compound & space group & theory & lowest optical-branch frequency at the BZ center (negative for an imaginary mode) [cm^-1] \\
\hline
AlSc2Y2N5 & Immm & PBEsol & -259.0 \\